DFT results

- ScGaTi2NbSbO12 (No. 8): Meep, on r²SCAN with the gap of HSE06 wire-grid extinction ratio at 193 nm 45.9 dB, wire-grid transmittance at 193 nm 27 %
- Li2MgGa4 (No. 194): r²SCAN energy of formation -0.28 eV per atom
- MgGaSiAs3 (C2221): r²SCAN+rVV10 volume 23.0 Å³ per atom
- Na4Cu2TiGeO8 (P-1): r²SCAN+U (remark: the magnetic order is undecided) net moment 0.12 μB per atom
- HoScHg(1 1 2) slab (No. 62): GGA-PBEsol work function 3.59 eV
- NaSnBi3 (No. 160): r²SCAN+rVV10 density 7.70 g/cm³, cohesive energy 2.57 eV/atom, states at Fermi level 0.115 per eV per atom
- MgIrB4 (No. 55): HSE theoretical band gap 0.00 eV
- xenon difluoride (XeF2) (No. 139), no spin: HSE06+D3 theoretical band gap 4.69 eV